| Formula | Symmetry | System | Functional | Highest power factor over relaxation time (300 K) [×10¹⁰ W/(m K² s)] | Highest power factor over relaxation time (600 K) [×10¹⁰ W/(m K² s)] | Highest power factor over relaxation time (900 K) [×10¹⁰ W/(m K² s)] |
|---|---|---|---|---|---|---|
| CuTaO3 | C2/m | conduction-band electrons | r²SCAN + spin-orbit coupling | 12 | 11 | 9.8 |